When Cd4SSe3 [Pm] (-1.6% biaxial strain parallel to (001)) is calculated with HSE06, the lowest zone-center optical phonon frequency (negative if imaginary) is 35.07 1/cm.
When AlGa2BP4 [R3m] (-1.5% biaxial strain parallel to (11-20)) is calculated with r2SCAN, the mean atomic volume is 18 Å3/atom.